GGA-PBE predicts that Au2PbP2 (Cmcm) has an E_form of -0.17 eV per atom.

rev-vdW-DF2 gives iodine(III) fluoride (No. 36) a hole effective mass mh* harmonically averaged over directions of 1.420 m0.

GGA-PBEsol predicts that hafnium germanate (No. 13) (remark: doubtful) has a hole effective mass mh* harmonically averaged over directions of 1.691 m0.

PET-OMat-S (machine-learned potential) gives Ga2Al2N3Sb (Pm) (remark: without LO-TO splitting) an ω_max(Γ) of 742 1/cm.

SevenNet-l3i5 (machine-learned potential) predicts that Pd2SrAs2 (No. 129) has a volume per atom of 20.5 A^3/atom.

GGA-PBEsol gives NiPd2PtSi4 (No. 6) (-2% biaxial strain parallel to (010)) a volume per atom of 13.8 A^3/atom.

GGA-PBE gives beta-ZnNi (No. 221) an electronic density of states near the Fermi level (within about 0.2 eV) of 0.606 states/eV per atom and a ⟨vF⟩ of 4.678 10⁵ m/s.

PBE+D3(BJ) predicts that HgCd2Mg2Se5 (No. 160) (constrained to the Mg2Cd2HgS5 lattice) has a hole effective mass mh* harmonically averaged over directions of 0.227 m0.

HSE06@PBE predicts that gahnite (zinc aluminate) (-0.8% biaxial strain parallel to (001)) has a theoretical minimum direct energy gap of 5.750 eV.

DFT-LDA predicts that AlInNSb (No. 160) has an electronic density of states near the Fermi level (within about 0.2 eV) of 0.206 states/eV per atom, a VRH shear modulus G of 24.19 GPa, a Young's modulus E in the Hill approximation of 65.59 GPa, a second-order elastic constant C11 of 106.1 GPa, a second-order elastic constant C12 of 60.42 GPa and a second-order elastic constant C13 of 50.68 GPa.

PBEsol+D3 predicts that Hg2SSe (No. 156) (remark: doubtful) has a VRH shear modulus G of 8.07 GPa, a Young's modulus E in the Hill approximation of 23.17 GPa, a second-order elastic constant C11 of 70.46 GPa, a second-order elastic constant C12 of 59.63 GPa, a second-order elastic constant C13 of 50.45 GPa and a second-order elastic constant C33 of 82.60 GPa.

vdW-DF-C09 predicts that InZn8Y2Li (No. 47) has a volume per atom of 17.3 A^3/atom.

HSE06@PBE predicts that ZrHf3O8 (No. 121) (under uniaxial strain of -3% in the [001] direction) has a theoretical minimum direct energy gap of 6.156 eV.

GGA-PBEsol predicts that In2Sc3N5 (No. 139) has a volume per atom of 11.8 A^3/atom.

PET-MAD-S 1.6 (machine-learned potential) predicts that Hf3Ti4N7 (R-3m) (-0.8% biaxial strain in the (0001) plane) has a volume per atom of 10.4 A^3/atom.

r²SCAN predicts that Zn2AuPd4Zr (No. 166) has an electronic density of states near the Fermi level (within about 0.2 eV) of 0.515 states/eV per atom.

GGA-PBE predicts that MnReYbSb2 (No. 156) has a cell length a of 3.973 Å, a length of lattice vector c of 8.438 Å, a density ρ of 9.468 g/cm³, an avg. NN distance rNN of 2.736 Å, a min. Sb–1NN distance of 2.651 Å and a distance from Sb to its farthest first-shell neighbor of 2.740 Å.

GGA-PBE gives Sn4Ag3Au2Cu3 (No. 10) an electronic density of states near the Fermi level (within about 0.4 eV) of 0.360 states/eV per atom.

HSEsol predicts that a sheet of HfTi2Se6 (+2.4% uniaxial strain in its plane, at right angles to a shortest lattice vector) (remark: doubtful: the step to a band edge, which was taken from another method's bands, may not hold here) has an E_vac − E_CBM of 5.17 eV.

LDA (VWN) predicts that anti-CdI2-type tungsten semicarbide (remark: doubtful: it includes the strain energy of another functional's geometry) has a relative energy vs. the P-31m polymorph of 63.14 meV atom⁻¹.

DFT-LDA predicts that MoWS4 (No. 160) (+1.2% biaxial strain parallel to (0001)) has a hole effective mass mh* harmonically averaged over directions of 0.585 m0.

PET-OMat-S (machine-learned potential) predicts that MnFeAlAs (P21) has an E_form of -0.21 eV per atom.

SevenNet-0 (machine-learned potential) gives Nb2CO (No. 187) a volume per atom of 11.4 A^3/atom.

GGA-PBE gives Si3Ge5 (No. 215) (+1% biaxial strain parallel to (001)) a volume per atom of 22.8 A^3/atom.

MS2 predicts that GaInAs2 (No. 156) has a volume per atom of 25.6 A^3/atom.

PET-OMat-S (machine-learned potential) gives PdPt2Te3 (Cmc21) a bulk modulus K of 95 GPa.

SevenNet-l3i5 (machine-learned potential) predicts that Hf2CrN3 (P-3m1) has a second-order elastic constant C44 of 119.7 GPa, a Poisson's ratio (Hill) of 0.342, a polycrystalline longitudinal elastic wave velocity vl of 6.217 km/s, an aggregate shear-wave velocity VS of 3.049 km/s and a Debye temperature ΘD from the average sound velocity of 463.4 K.

DFT-LDA predicts that Ru2Hf2AsP (No. 174) (-2% biaxial strain parallel to (0001)) has an electronic density of states near the Fermi level (within about 0.4 eV) of 0.419 states/eV per atom, a strain energy per atom of 14.77 meV atom⁻¹ and an avg. in-plane stress (+ = tension) of -8.040 GPa.

GGA-PBEsol predicts that Zr3MoN4 (P-6m2) has a theoretical Eg of 0.00 eV.

PET-MAD-S 1.6 (machine-learned potential) gives GST-124 (No. 119) a volume per atom of 31.8 A^3/atom.

r²SCAN predicts that ScCoBC (P4mm) has an electronic density of states near the Fermi level (within about 0.2 eV) of 0.546 states/eV per atom.

GGA-PBE gives a sheet of CrGeTe3 (+1.2% biaxial strain in its plane) a total magnetic moment per atom of 0.60 μB/atom.